DFT results

crystal  method  valence offset (film less substrate) [eV]  conduction offset (film less substrate) [eV]
TeO2 (101)/CaO2 (001)  r²SCAN+rVV10 with HSE06 band edges  -0.874  -1.86
P-3m1 HfS2(0001) on C2/m AlNbO4(20-1), fit 3  r²SCAN+rVV10 with HSE06 band edges  -0.0398  -3.31
Na2PtO2 (010)/SnO2 (100)  r²SCAN+rVV10 with HSE06 band edges  2.43  2.76
PbSe (110)/BaZrO3 (110), coincidence cell 2  r²SCAN+rVV10 with HSE06 band edges  2.57  -1.80